First-principles data

Formula; Symmetry; Functional; Result
Ti₄NSe₅; C2/m, no. 12; r²SCAN; "unscreened plasma energy of free electrons 2.31 eV; least unscreened plasma energy over polarisations 0.94 eV; lowest plasmon 20.38 eV; sunlight absorbed by an opaque piece 56 %; daylight through a 10 nm film 39 %; width of hyperbolic range 0.18 eV"
Li₆HgSn; R3̄m, no. 166; r²SCAN; "unscreened plasma energy of free electrons 5.01 eV; least unscreened plasma energy over polarisations 4.34 eV; lowest plasmon 2.67 eV; width of clear window above plasmon 0.00 eV; plasmonic quality −ε1/ε2 at 633 nm 1.2; sunlight absorbed by an opaque piece 33 %"
Sr₂Pt₃AgZn₄; P4̄m2, no. 115; r²SCAN; "unscreened plasma energy of free electrons 4.24 eV; least unscreened plasma energy over polarisations 3.38 eV; lowest plasmon 10.56 eV; plasmonic quality −ε1/ε2 at 633 nm 0.61; sunlight absorbed by an opaque piece 35 %; daylight through a 10 nm film 32 %"
TaNbCrMn; P4mm; r²SCAN; "unscreened plasma energy of free electrons 5.61 eV; least unscreened plasma energy over polarisations 5.41 eV; lowest plasmon 11.14 eV; sunlight absorbed by an opaque piece 41 %; daylight through a 10 nm film 13 %; width of hyperbolic range 0.00 eV"